Q: What does DFT (r2SCAN) give for a (100) slab of CdPo (cadmium polonide) [Pnnm]?
A: The surface energy is 0.14 J/m2.

Task: estimate the DFT (r2SCAN) result for N2 Pt1 S2 Sr3 [P-4m2].
Answer: density 5.43 g/cm³, energy above competing phases 272 meV/atom, cohesive energy 4.59 eV/atom and states at Fermi level 0.27 per eV per atom

Q: What does r2SCAN+rVV10 give for Pd1 Te4 [P2$_{1}$/m]?
A: The formation energy is -0.16 eV/atom.

Task: estimate the DFT (r2SCAN) result for Mo2 Si1 (111) [I4/mcm].
Answer: surface energy 2.59 J/m2

Q: What does DFT (r2SCAN) give for NaTi(CN2)2 [Pbcn]?
A: The largest atomic moment is 0.68 μB, the magnetisation is 0.12 T and the lead of parallel spins over the best other order is 9 meV per magnetic atom.

Task: estimate the DFT (r2SCAN) result for B1 Ge1 O5 Sc1 [C2/c].
Answer: formation energy -2.67 eV/atom

Q: What does r2SCAN+rVV10 give for Mn3 Mo1 Nb1 P5 [Pnnm]?
A: The largest atomic moment is 3.33 μB, the magnetisation is 0.00 T, the size of the spin polarisation at Fermi level is 0.00 % and the lead of parallel spins over the best other order is -26 meV per magnetic atom.

Q: What does r2SCAN+rVV10 give for Cs1 Mn1 P1 [P4/nmm]?
A: The density is 4.60 g/cm³, the energy above competing phases is -117 meV/atom and the cohesive energy is 3.28 eV/atom.

Task: estimate the DFT (r2SCAN) result for Lu1 Mn4 Si2 (221) [P4$_{2}$/mnm].
Answer: surface energy 1.66 J/m2

Task: estimate the DFT (r2SCAN) result for Co2 In1 Sc1 [Fm-3m].
Answer: formation energy -0.22 eV/atom

Task: estimate the DFT (r2SCAN) result for C3 Ti5 Zr1 [C2/m].
Answer: net magnetic moment 0.00 μB/atom

Task: estimate the DFT (r2SCAN) result for MnCo2B2 [Cmmm].
Answer: density 6.99 g/cm³, energy above competing phases 158 meV/atom, cohesive energy 5.20 eV/atom and states at Fermi level 0.36 per eV per atom

Q: What does DFT (r2SCAN) give for Cu1 Hf1 O6 Y2 [Pbcn]?
A: The largest atomic moment is 0.53 μB, the magnetisation is 0.00 T and the lead of parallel spins over the best other order is -114 meV per magnetic atom.

Q: What does DFT (r2SCAN) give for Cr1 Na1 P2 S6 (113) [Fdd2] (remark: may be polar)?
A: The surface energy is 0.43 J/m2.

Task: estimate the r2SCAN+U result for hexagonal FeScO$_{3}$ (0001) (remark: may be polar).
Answer: surface energy 1.46 J/m2

Task: estimate the DFT (r2SCAN) result for Fe1 Ge1 Sn2 [P-3m1] (remark: the magnetic order is undecided).
Answer: largest atomic moment 2.29 μB, magnetisation 0.00 T, size of the spin polarisation at Fermi level 0.00 % and lead of parallel spins over the best other order -13 meV per magnetic atom

Q: What does r2SCAN+U give for O20 Sr1 Ti11 [P-1]?
A: The volume is 11.2 Å³/atom.

Task: estimate the DFT (r2SCAN) result for C3 Si2 Ti5 (10-11) [R-3m].
Answer: surface energy 2.33 J/m2

Q: What does r2SCAN+rVV10 give for CrIr2O7 [Cmc21] (remark: the magnetic order is undecided)?
A: The net magnetic moment is 0.03 μB/atom.

Q: What does DFT (r2SCAN) give for L12 ZrPt3 [Pm-3m]?
A: The density is 17.27 g/cm³, the cohesive energy is 6.79 eV/atom and the states at Fermi level is 0.109 per eV per atom.

Q: What does r2SCAN+rVV10 give for LiO2 [Pbca]?
A: The formation energy is -1.00 eV/atom.

Q: What does DFT (r2SCAN) give for H15 Hf2 Sc6 [Imm2]?
A: The density is 5.02 g/cm³, the energy above competing phases is 11 meV/atom, the cohesive energy is 3.83 eV/atom and the states at Fermi level is 0.23 per eV per atom.

Task: estimate the r2SCAN+rVV10 result for Mn4 Nb1 Zr1 (20-25) [R3m].
Answer: surface energy 2.48 J/m2

Task: estimate the r2SCAN+rVV10 result for Bi2 Fe1 Te5 [P1].
Answer: formation energy -0.16 eV/atom